Computed values

1. (CN)_Se in free-standing monolayer 2H-WSe2: dielectric-dependent range-separated hybrid r2SCAN (remark: such values missed their lab check) (1+/0) thermodynamic transition level above the valence band edge 1.02 eV, (1+/0) thermodynamic transition level below the conduction band edge 1.56 eV, defect level ε(+1/0) with respect to the vacuum level -4.75 eV, (0/1-) thermodynamic transition level above the valence band edge 1.94 eV, (0/1-) thermodynamic transition level below the conduction band edge 0.63 eV, defect level ε(0/-1) with respect to the vacuum level -3.82 eV
2. the gas-phase dissociative ionization e⁻ + SnCl2(OH)2 → SnCl2(OH)⁺ + OH + 2 e⁻: r2SCAN-D4//ωB97X-D3(BJ) (remark: not checked against measurements) thermodynamic energy threshold E_thr at 0 K 12.06 eV
3. Zr2Si in I4/mcm, No. 140, V_Zr center: RPBE + dilute-defect thermodynamics with r2SCAN vibrations (remark: the same calculation in r2SCAN missed its lab check on diffusion in compounds) log₁₀ of the thermal-equilibrium defect concentration per lattice site at 400 °C at exact stoichiometry -24.9, log10 of the equilibrium defect concentration per lattice site at 400 °C with 0.2 at.% excess Si -20.3, log10 of the equilibrium defect concentration per lattice site at 400 °C with 0.2 at.% excess Zr -31.2
4. MoOCl4* + H* → MoOCl3* + HCl* over Mo(110) at an H precoverage of 10.7 per nm², A = 1.12 nm²: harmonic transition-state theory on RPBE//rev-vdW-DF2 (remark: an adsorbed state may be short-lived; it may split as it lands; the layer rearranges into a higher form than its reference, and a lower one may exist; only an estimate, as no saddle converged; may be too fast, as any rise to the separated fragments isn't counted) log10(kf/s⁻¹) at 200 °C, per site at unit coverages -4.3, log10(kf/s⁻¹) at 300 °C, per site at unit coverages -0.9, log10(kf/s⁻¹) at 400 °C, per site at unit coverages 1.6
5. the reaction Ti(CH3)2Cp2* → Ti(CH3)Cp2* + CH3* on Si-terminated C54-TiSi2(111): r2SCAN+rVV10//rev-vdW-DF2 (remark: the same calculation in rev-vdW-DF2 missed its lab check; the barrier may be too low, as DFT didn't follow the whole path) activation energy from the adsorbed reactant 0.08 eV, apparent activation energy relative to the gas-phase reactant -0.63 eV
6. alpha-quartz SiO2, B_Si center, charge +1, spin 1, about C2 symmetry, nucleus: O with 1 B at 1.41 Å and 1 Si at 1.66 Å, 2.2 Å from the atom with the most spin, mean of 2 alike: r2SCAN on HSE06 geometries (remark: a lower, rearranged state exists; HSE06, which gave the structure, may spread the hole too far; in a test radical the isotropic part was over 25% off the all-electron value) Fermi contact hyperfine coupling a_iso of ¹⁷O -30.5 MHz, anisotropic part b of the ¹⁷O hyperfine interaction (A∥ = a_iso + 2b) -24.7 MHz
7. pristine aluminum (111) substrate, surface Al atom (bonded to 9 Al, and to C of the adsorbate; 0.1 Å above the adsorbate-free surface's top heavy atom) beside intact adsorbed CO, coverage = 0.91/nm2: RPBE ΔSCF on r2SCAN+rVV10 geometries (remark: its lab check passed, but had no case like this) Fermi-referenced Al 2p3/2 XPS binding energy calibrated to a single measured peak 72.90 eV, Al 2p3/2 BE shift from the substrate signal 0.26 eV
8. reduced-density amorphous InGaZnO4 (ρ = 5.53 g cm⁻³), Ga atom (bonded to 4 O; 3.86 Å from the defect) at an O vacancy holding one H (charge +1; as H on metal; the missing O was bonded to 2 In, 1 Ga and 1 Zn; nearest metals Ga at 1.7 Å, Zn at 2.0 Å, In at 2.6 Å, In at 2.9 Å and Ga at 3.2 Å): r2SCAN meta-GGA (remark: not checked against measurements; a learned potential made the glass; without the cell's charged background, about 0.2 eV higher per unit of positive charge; with the core hole its sign may differ) initial-state Ga 1s core-level binding energy shift relative to the Ga average in the defect-free film 0.03 eV, initial-state Ga 1s core-level binding energy shift relative to the same atom in the defect-free structure -0.12 eV
9. a-Si3N4 with 4.3 NH2/nm² and 4.3 NH/nm², Hf atom (bonded to 4 N, and to N of the surface) of intact adsorbed Hf(NMe2)4, coverage = 0.86/nm2: HSE06 ΔSCF on r2SCAN+rVV10 geometries (remark: not checked against measurements; one small patch, and a learned potential made the glass; the surface is metastable, as it has a lower form; a bond of the surface opens; less sure for a transition metal in a compound) Hf 4f7/2 CLS (reference: Hf bonded to 4 N in gas-phase TDMAHf) -0.12 eV
10. aqueous cleavage of the Si-Si bond of SiH2-SiH2 in the ring SiH2(SiH2)5 (a cluster model of amorphous silicon) by water, pure water, 3 explicit water molecules added, via the associative pathway: ωB97M-V/C-PCM//B3LYP-D4 (remark: this method missed its lab check; in ωB97M-V/SMD it lies below a neighboring minimum, so is no barrier from that side) Gibbs free energy of the first transition state (Si-O bond formation and 2 H transfers) relative to the separated reactants at 25 °C 126.4 kJ/mol, Gibbs free energy change at 25 °C from the separated reactants to the third transition state (2 H transfers) 117.4 kJ/mol
11. gaseous PbO2⁻, doublet, anion of: lead dioxide: ωB97X-D3(BJ) length of the shortest bond between central Pb and ligand O 1.951 Å, longest center-to-ligand Pb–O distance 2.186 Å, O–Pb–O interatomic angle 105 °
12. gaseous Si(CH2tBu)Cl3, name: trichloro(neopentyl)silane: ωB97X-D3(BJ) center-to-ligand Si-C separation 1.851 Å, center-to-ligand Si-Cl separation 2.041 Å, narrowest C–Si–Cl angle 108 °, max. bond angle C-Si-Cl 115 °, Cl–Si–Cl interatomic angle 107 °
13. amorphous TiO2 with 4.1 OH per 100 Å² of surface, reaction HfCpCl3 → Hf(C5H5)Cl2* + Cl* (HfCpCl3 = trichloro(cyclopentadienyl)hafnium), supercell area of 1.46 nm²: HSE06-D3(BJ)//r2SCAN+rVV10 (remark: r2SCAN+rVV10 missed its lab check on barriers; one patch of a glass that a learned potential made; the saddle may be that of another motion) reaction barrier from the adsorbed state 0.36 eV, ΔE‡ relative to the separated reactants -1.66 eV
14. CFCOH/Cu(111): RPBE//rev-vdW-DF2 (remark: the same calculation in rev-vdW-DF2 missed its lab check on binding energies) free energy of adsorption with harmonic vibrational contributions at 200 °C and 10 Pa -0.45 eV, free energy of adsorption with harmonic vibrational contributions at 300 °C and 10 Pa -0.17 eV, free energy of adsorption with harmonic vibrational contributions at 400 °C and 10 Pa 0.11 eV
15. hydrogenated amorphous silicon carbonitride (SiCN:H) with 39% H (modelled as Si36N22C28H54), reaction Si-N + HBr → Si-Br + H-N of one molecule with one Si-N bond, at one 1.79 Å bond picked for a low product, with the attacked Si bonded to 4 N, and the leaving N to 3 Si at angles of 112° and 127° to the bond, in the product: r2SCAN+rVV10 (remark: the glass is a bond-switching model) QTAIM charge of the attacked Si center 3.02 e, Bader charge q(N) of the leaving atom -2.01 e, AIM charge on the bromine atom from the reactant molecule -0.72 e, Bader charge of the transferred hydrogen 0.45 e
16. LuNiBC in P4/nmm, No. 129, r2SCAN lattice parameters and atomic positions: r2SCAN + Boltzmann transport with a constant mean free path (remark: this method missed its lab check) apparent carrier concentration from the magnitude of the mean Hall coefficient at 295 K 1.57 ×10²² cm⁻³, Hall mobility at 295 K normalized to a 1 nm mean free path 1.69 cm²/Vs
17. diamond cubic Si, N_Si-Pt_Si complex, charge 0, spin 1/2, about C1 symmetry, nucleus: Si with 4 Si at 2.35 to 2.37 Å, 3.83 Å from the atom with the most spin: PBEsol on HSE06 geometries (remark: this charge is never the stable one; the isotropic part lacks core polarization) ²⁹Si Fermi contact term -33.6 MHz, ²⁹Si anisotropic hyperfine parameter b (with A∥ = a + 2b) -3.66 MHz
18. PdSi in Pnma, No. 62, C_i center: PBEsol + defect scattering theory (remark: not checked against measurements) Tr(Δρ0)/(3c) (c → 0) 29.2 μΩ cm per at.%
19. an O vacancy in amorphous In-Ga-Zn oxide (In:Ga:Zn = 1:3:6), 154-atom sample no. 2: HSE06 (relaxed in HSE06) + transition-state theory with r2SCAN prefactors (remark: a learned potential made the glass; not checked against measurements; corrected for the glass's own relaxation) base-10 logarithm of the defect diffusivity in cm²/s at 100 °C, Fermi energy at the conduction band edge, with trapping at charge 0 -25.3, base-10 logarithm of the defect diffusivity in cm²/s at 200 °C, Fermi energy at the conduction band edge, with trapping at charge 0 -20.0, base-10 logarithm of the defect diffusivity in cm²/s at 300 °C, Fermi energy at the conduction band edge, with trapping at charge 0 -16.6, base-10 logarithm of the defect diffusivity in cm²/s at 400 °C, Fermi energy at the conduction band edge, with trapping at charge 0 -14.3
20. HfZrO4 in Pc, Al on Zr's site, polar orthorhombic phase, Hf and Zr in alternate (001) planes, charge 0, spin 1/2, about C1 symmetry, nucleus: Zr with 7 O at 2.04 to 2.29 Å, 3.68 Å from the atom with the most spin: r2SCAN on HSE06 geometries (remark: a lower, rearranged state exists; the isotropic part lacks core polarization; in a test radical the isotropic part was over 25% off the all-electron value) Zr-91 spin-dipolar hyperfine constant A_dip (A∥ = A_iso + 2A_dip) 0.16 MHz
21. wurtzite AlN in P6_3mc, No. 186, V_Al center, charge -1, spin 1, about Cs symmetry, nucleus: N with 3 Al at 1.79 to 1.82 Å, 3.37 Å from the atom with the most spin, mean of 2 alike: PBEsol on HSE06 geometries ¹⁴N isotropic hyperfine coupling constant 4.38 MHz, dipolar hyperfine coupling T of ¹⁴N (A∥ = A_iso + 2T) 4.21 MHz, integrated spin magnetization in the atom's Voronoi volume 0.196 electrons
22. monoclinic HfO2 in P2_1/c, No. 14, N_O-H_i complex, O site with Hf coordination number 4 and average bond distance 2.20 Å, supercell moment 1 μB for charge -1, 0 μB for charge -2, metastable atomic arrangement for charge -1: DD-r2SCAN (remark: one charge is never the lowest (negative U); the pair isn't bound at some charges; the host also self-traps holes; from an extrapolated curve; such barriers missed their lab check, and real ones can be far lower) classical hole capture barrier at charge -2 from the configuration coordinate diagram 0.72 eV
23. CNH on C/Rh(111) at an C precoverage of 4.0 atoms/nm², A = 1.01 nm²: r2SCAN+rVV10//rev-vdW-DF2 (remark: the same calculation in rev-vdW-DF2 missed its lab check on clean surfaces; the slab's lower magnetic state isn't used) formation energy referenced to gas-phase CH4, NH3 and H2 1.98 eV, ΔE_ads relative to the clean surface (positive = weaker adsorption) 0.32 eV
24. germanium-doped Hf0.5Zr0.5O2, antipolar orthorhombic phase (Pbca), dopant concentration 3.12% of cation sites, fully relaxed, single Zr16Hf15GeO64 SQS: HSE06 on r2SCAN+rVV10 geometries (remark: not checked against measurements) offset of the highest occupied level from that of the polar Pca2_1 phase, aligned at the anions 0.04 eV, CBO with respect to the polar Pca21 phase, aligned at the anions -0.36 eV